DFT results

crystal & system & theory & remark & D(0 K) [eV] \\
\hline
Co(SiCl$_{3}$)(CO)⁻ + CO dissociation channel of gas-phase Co(SiCl$_{3}$)(CO)$_{2}$⁻ & - & ωB97M-V//ωB97X-D3(BJ) & not checked against measurements & 1.27 \\
gas-phase dissociation CF3CH2CF3⁻ (rearranged) → CF3CH2⁻ + CF3 & parent molecule: 1,1,1,3,3,3-hexafluoropropane & ωB97M-V//ωB97X-D3(BJ) & not checked against measurements; the ion is at best metastable & 2.20 \\
gas-phase dissociation InMe2(AsH3)⁻ → InMe(AsH3)⁻ + CH3 & - & ωB97M-V//ωB97X-D3(BJ) & not checked against measurements & 2.30 \\
gas-phase dissociation BBr3(PMe3)⁺ → BBr2(PMe3)⁺ + Br & - & ωB97M-V//ωB97X-D3(BJ) & not checked against measurements & 0.50 \\
gas-phase dissociation YH(NHMe)2⁻ → YH(NHMe) + NHMe⁻ & - & ωB97M-V//ωB97X-D3(BJ) & not checked against measurements & 3.86 \\
gas-phase dissociation SeH(tBu)⁻ (in loosely held pieces) → SeH⁻ + tBu & - & ωB97M-V//ωB97X-D3(BJ) & not checked against measurements; the ion is at best metastable & 0.25 \\
the gas-phase dissociation SeO2(OH)2⁺ → SeO(OH)2⁺ + O & - & ωB97M-V//ωB97X-D3(BJ) & not checked against measurements; unsure, as CCSD(T) disagrees & 1.58 \\
breakup of the free negative ion MoF$_{6}$⁻ into MoF$_{5}$ and F⁻ fragments & - & ωB97M-V//ωB97X-D3(BJ) & not checked against measurements & 4.45 \\
unimolecular dissociation pathway CrO$_{2}$(OH)⁻ → OH⁻ + CrO$_{2}$ in vacuum & - & ωB97M-V//ωB97X-D3(BJ) & not checked against measurements; the double hybrid and the other functionals disagree & 4.93 \\
gas-phase dissociation CuCp(N2)⁻ → CuCp⁻ + N2 & - & ωB97M-V//ωB97X-D3(BJ) & not checked against measurements; a structure keeps a stray imaginary mode; the ion is at best metastable & 0.08 \\
breakup of the free negative ion V(O)H⁻ into VO and H⁻ fragments & - & ωB97M-V//ωB97X-D3(BJ) & not checked against measurements & 3.05 \\
gas-phase dissociation ZnH(NMe2)⁻ → Zn(NMe2) + H⁻ & - & ωB97M-V//ωB97X-D3(BJ) & not checked against measurements; the ion is at best metastable & 2.51 \\
Ir(C$_{2}$H$_{4}$)⁻ + CO dissociation channel of gas-phase Ir(C$_{2}$H$_{4}$)(CO)⁻ & - & ωB97M-V//ωB97X-D3(BJ) & not checked against measurements; unsure, as CCSD(T) disagrees; a ground state's spin is unsure; spin-contaminated & 3.18 \\
dissociation of gas-phase SnFCl⁺ into SnCl⁺ and F & - & ωB97M-V//ωB97X-D3(BJ) & not checked against measurements & 1.81 \\
gas-phase dissociation AlMe(PH3)⁺ → Al(PH3) + CH3⁺ & - & ωB97M-V//ωB97X-D3(BJ) & not checked against measurements & 5.96 \\
dissociation of gas-phase As(NH$_{2}$)⁻ into As and NH$_{2}$⁻ & - & ωB97M-V//ωB97X-D3(BJ) & not checked against measurements & 2.68 \\
gas-phase dissociation Ru(allyl)I(CO)⁺ → RuI(CO) + allyl⁺ & - & ωB97M-V//ωB97X-D3(BJ) & not checked against measurements; a ground state's spin is unsure & 3.18 \\
the gas-phase dissociation PH(OMe)⁻ → P(OMe)⁻ + H & - & ωB97M-V//ωB97X-D3(BJ) & not checked against measurements & 3.29 \\
gas-phase dissociation GeMe3(SiCl3)⁺ → GeMe2(SiCl3)⁺ + CH3 & - & ωB97M-V//ωB97X-D3(BJ) & not checked against measurements & 1.38 \\
gas-phase dissociation HfCpBr3⁺ → HfCpBr2⁺ + Br & - & ωB97M-V//ωB97X-D3(BJ) & not checked against measurements & 1.72 \\
gas-phase dissociation IrCp(NMe3)⁻ (rearranged) → Ir(NMe3)⁻ (as loosely held pieces) + Cp & - & ωB97M-V//ωB97X-D3(BJ) & not checked against measurements & 3.12 \\
the gas-phase dissociation YO(OH)⁺ → YO + OH⁺ & - & ωB97M-V//ωB97X-D3(BJ) & not checked against measurements & 9.66 \\
AgCl(PH$_{3}$)⁺ → Cl⁺ + Ag(PH$_{3}$) in the gas phase & - & ωB97M-V//ωB97X-D3(BJ) & not checked against measurements & 8.06 \\
gas-phase dissociation NHMe⁻ → CH3 + NH⁻ & parent molecule: methylaminyl radical & ωB97M-V//ωB97X-D3(BJ) & not checked against measurements & 3.43 \\